First-principles data

Al₂YLuO₆ in Pmma (ordered Pmma structure with 33% unlike-atom pairs) was studied in DFT-PBE, where its energy relative to the Imm2 order equals 1.336 meV/atom.
BaSr<sub>2</sub>MgGe<sub>2</sub>O<sub>8</sub> in P-3m1 (-1.5% biaxial strain in the (0001) plane) was studied in DFT-PBE, where its mean electron mass equals 0.39 electron masses.
HgGeSeTe in P4/mmm was studied in DFT (LDA) (remark: without LO-TO splitting), where its top optical phonon equals 141 cm⁻¹.
Within DFT-PBE, As<sub>2</sub>S<sub>2</sub>Te in I4<sub>1</sub>md is found to have an energy of formation of 0.1 eV per atom.
Ca<sub>2</sub>OsH<sub>6</sub> in Fm-3m (+2% biaxial strain in the (110) plane, other dimensions held) was studied in DFT-PBE, where its computed smallest direct gap equals 2.677 eV.
antiperovskite Ca3PbO in Pm-3m was studied in DFT-PBEsol (remark: doubtful), where its longitudinal speed of sound in a polycrystal equals 4.753 km/s, its transverse speed of sound in a polycrystal equals 2.928 km/s and its elastic Debye temperature equals 342.4 K.
TaVMoO<sub>8</sub> in Cm (+2% uniaxial strain along [001], other dimensions held) was studied in r2SCAN+rVV10, where its mean electron mass equals 1.31 electron masses.
Within DFT (r2SCAN), Ti<sub>2</sub>Ag in I4/mmm (+3% uniaxial strain along [110]) is found to have a computed band gap of 0.0 eV.
A freestanding sheet of WSe<sub>2</sub> (tungsten diselenide) (on the lattice of WS2) was studied in PBE0@PBE, where its ionization potential equals 5.5 eV.
GaAlO<sub>3</sub> in R32 (+1% biaxial strain in the (0001) plane) was studied in DFT-PBEsol, where its volume equals 9 Å³ per atom.
GaCdInO<sub>4</sub> in R3m (at 7.5 GPa) was studied in mBJ (remark: doubtful), where its hole mass (harmonic mean over directions) equals 2.180 m_e.
ordered Ba<sub>0.5</sub>Ca<sub>0.5</sub>HfO<sub>3</sub> in I4mm was studied in PW91 (remark: doubtful: it includes the strain energy of another functional's geometry), where its energy of formation equals -3.3 eV per atom.
Within DFT-PBE, VTiTaC3 in I4mm (-1.6% biaxial strain in the (001) plane) is found to have a computed band gap of 0.0 eV.
KNa<sub>2</sub>AsO<sub>4</sub> in I-42m (on the lattice of KAg2AsO4) was studied in DFT-PBEsol, where its computed band gap equals 3.5 eV.
Within DFT (LDA), Mg2Sn2S3Se in Cm is found to have an energy of formation of -1.0 eV per atom.
ordered MgS<sub>0.25</sub>Se<sub>0.25</sub>Te<sub>0.5</sub> in P-42m (-1% biaxial strain in the (001) plane) was studied in HSE06@PBE, where its computed band gap equals 2.5 eV.